First-principles data

Within B3LYP-D4/C-PCM, the first intermediate in the aqueous cleavage of the Si-H bond of Si(SiH3)F2-H (a cluster model of silicon) by HF2⁻ with NH4⁺ (3 further explicit waters, etchant at 1 mol/L, its parts already together, associative path; at this point: adduct) is found to have a Si–H_LG distance (LG: leaving group) of 1.479 Å.
the transition state of the gas-phase insertion SiH(N(CH3)2)3 + SiF2 → CH3N(CH3)Si(N(CH3)2)(SiHF2)N(CH3)CH3 (singlet PES) was studied in ωB97X-D3(BJ), where its breaking silicon–hydrogen bond distance equals 1.77 Å, its Si-H Mayer bond order (breaking bond) equals 0.39, its silicon–silicon separation in the developing bond equals 2.46 Å, its Mayer bond index of the incipient Si–Si bond equals 0.70, its Si···H separation in the nascent bond equals 1.69 Å and its MBO of the forming Si–H bond equals 0.51.
the activated complex of the insertion SiH2I2(g) + SiF2(g) → SiHF2SiHI2(g) (singlet PES) was studied in ωB97X-D3(BJ), where its breaking silicon–hydrogen bond distance equals 1.70 Å, its Si-H Mayer bond order (breaking bond) equals 0.48, its silicon–silicon separation in the developing bond equals 2.31 Å, its Mayer bond index of the incipient Si–Si bond equals 0.88, its Si···H separation in the nascent bond equals 1.79 Å and its MBO of the forming Si–H bond equals 0.45.
the intermediate in the aqueous cleavage of the Si-H bond of SiH(SiH3)2-H (a cluster model of silicon) by HF (4 further explicit waters, etchant at 1 mol/L, associative path; at this point: adduct) was studied in B3LYP-D4/C-PCM, where its Si–H_LG distance (LG: leaving group) equals 1.491 Å, its Si-F bond length (entering group) equals 1.974 Å and its angle subtended at the central atom by the added group and the leaving group equals 84 °.
Within ωB97X-D3(BJ), the transition state of the gas-phase protolysis SiH(N(CH3)2)3 + CH3SH → Si(N(CH3)2)3(SCH3) + H2 (singlet path) is found to have a breaking silicon–hydrogen bond distance of 1.78 Å, a Si-H Mayer bond order (breaking bond) of 0.37, a breaking hydrogen–sulfur bond distance of 1.72 Å, a H-S Mayer bond order (breaking bond) of 0.33, a Si···S separation in the nascent bond of 2.54 Å and a MBO of the forming Si–S bond of 0.66.
the prereaction complex for the insertion SiH2I2(g) + GeH2(g) → GeH3SiHI2(g) (singlet state) was studied in ωB97X-D3(BJ), where its Si-H bond length (bond that breaks during the reaction) equals 1.47 Å, its Mayer bond order of the Si–H bond broken in the reaction equals 0.94, its r(Si–Ge) for the bond made in the reaction equals 3.57 Å, its MBO of the Si–Ge bond that forms in the reaction equals 0.08, its r(Ge–H) for the bond made in the reaction equals 3.49 Å and its MBO of the Ge–H bond that forms in the reaction equals 0.00.
the product complex of the gas-phase silylation WH2Cp2 + Si2Cl6 → WH(SiCl3)Cp2 + SiHCl3 (singlet) was studied in ωB97X-D3(BJ), where its r(Si–H) for the bond made in the reaction equals 1.46 Å and its MBO of the Si–H bond that forms in the reaction equals 0.94.
the second transition state in the aqueous cleavage of the Si-H bond of SiF3-H by water (helped by NH3) (3 further explicit waters, etchant at 1 mol/L, associative path; at this point: Si-O forms) was studied in B3LYP-D4/C-PCM, where its Si–H_LG distance (LG: leaving group) equals 1.494 Å, its absolute value of the imaginary frequency equals 86 cm-1, its interatomic distance r(Si-O) for the developing bond equals 2.890 Å and its bond angle between the attacking and departing groups equals 79 °.